Calculated properties

CrPtSb (space group F4̄3m) was studied in r2SCAN, where its ΔEf equals -0.34 eV per atom.
Sr₂FeRhO₆ (space group I4/m) was studied in r2SCAN, where its ΔEf equals -2.05 eV per atom.
Within r2SCAN, InO(OH) (indium oxide hydroxide) (space group P2₁3) is found to have a ΔEf of -1.54 eV per atom.
FrCsSe₂ (space group P6₃/mmc) was studied in r2SCAN, where its ΔEf equals -1.10 eV per atom.
Mn(OH)Br (space group P3m1) was studied in r²SCAN+rVV10, where its ΔEf equals -1.35 eV per atom.
Sr₂Ir₂Sn (space group C2/c) was studied in r2SCAN, where its ΔEf equals -0.55 eV per atom.
Within r2SCAN, LiFeTcI6 (space group C2) is found to have a ΔEf of -0.50 eV per atom.
Dy2WOsB4 (space group Pmn21) was studied in PBE, where its ΔEf equals -0.50 eV per atom.
Within r2SCAN, CsLaS2 (space group R-3m) is found to have a ΔEf of -2.18 eV per atom.
Ba₂Sr₃Cl₉ (space group C2) was studied in r2SCAN, where its ΔEf equals -2.75 eV per atom.
Cu₃MnSe₄ (space group P4̄3m) was studied in r²SCAN+rVV10, where its ΔEf equals -0.34 eV per atom.
CuFeF₆ (space group R3̄) was studied in r2SCAN, where its ΔEf equals -2.16 eV per atom.
Within r2SCAN, TiMn₆Ge₆ (space group P6̄2m) is found to have a ΔEf of -0.09 eV per atom.
TlInGeTe₄ (space group I4̄) was studied in r²SCAN+rVV10, where its ΔEf equals -0.24 eV per atom.
Li2FeO3 (space group C2/m) was studied in r²SCAN+U, where its ΔEf equals -1.83 eV per atom.
Within PBE, HfNb₂V₆ (space group P3̄m1) (NM calculation) is found to have a ΔEf of -0.02 eV per atom.